Computed values

[LDA] monoclinic HfZrS4 (#10), ultrathin sheet, N = 3 layers: calculated electronic band gap = 0.84 eV